DFT results

Task: estimate the r²SCAN+rVV10 result for one Kr atom in GeS2 in the amorphous state (at rest in the deepest energy well of a single cell, centered 3.7 Å from the closest atom of the undisturbed matrix, with a closest contact of 3.71 Å between Kr and S) (remark: a learned potential made the glass).
Answer: Bader charge of Kr 0.00 e, largest displacement of an atom of the glass 0.02 Å and strain energy of the glass 0.00 eV

Q: What does r²SCAN+rVV10 give for one Kr atom in Y2Si2O7 in the amorphous state (at one cell's bottleneck, in a ring of 4 Y, 3 Si and 7 O atoms, centred 0.24 Å from the nearest atom of the undisturbed glass, closest contact Kr to O 2.57 Å, at the transition state) (remark: a learned potential made the glass; bonds of the glass change; a lower path may be missing)?
A: The Bader charge of Kr is 0.01 e, the largest displacement of an atom of the glass is 2.60 Å, the strain energy of the glass is 3.55 eV and the strain energy that stays once the gas is removed is 2.12 eV.

Task: estimate the r²SCAN+rVV10 result for one Kr atom in SnO2 in the amorphous state (at one cell's bottleneck, in a ring of 5 Sn and 5 O atoms, centred 1.64 Å from the nearest atom of the undisturbed glass, closest contact Kr to O 2.59 Å, at the transition state) (remark: a learned potential made the glass; bonds of the glass change).
Answer: Bader charge of Kr 0.02 e, largest displacement of an atom of the glass 0.97 Å and strain energy of the glass 2.10 eV